Simulation summary

GeC2O4 (space group No. 15)
functional: r2SCAN+rVV10
remark: doubtful
average electron effective mass: 3.49 mₑ

BiAg6Au2 (space group No. 71), +2.25% shear strain between [100] and [001]
functional: PBEsol
remark: doubtful
density of states within about 0.2 eV of the Fermi energy: 0.250 states/eV per atom

MnMgSe2 (space group No. 115), at 1.5 GPa
functional: PBEsol+DMFT
largest long-lived d-shell local moment in the paramagnetic state: 4.793 μB
instantaneous d-shell moment (maximum over sites): 4.814 μB

NbLiO3 (space group No. 160)
functional: r2SCAN
elastic stiffness c33: 198.4 GPa
elastic stiffness c44: 7.52 GPa
Hill-averaged Poisson ratio: 0.405
experimental value: NbLiO3 (R3c): Poisson's ratio 0.25

Ca3Sr3As4Sb2 (space group No. 189)
functional: r2SCAN
remark: doubtful: the gap is so narrow that the bands may be crossed or inverted
theoretical energy band gap: 0.03 eV

Sn2Ir5 (space group No. 123)
functional: r2SCAN
theoretical energy band gap: 0.00 eV

Co8Ru4W2NbTa (space group No. 107)
functional: PBEsol
V/N: 12.3 A^3/atom

Sn2ZrTe6 (space group No. 164)
functional: LDA
density of states within about 0.2 eV of the Fermi energy: 0.411 states/eV per atom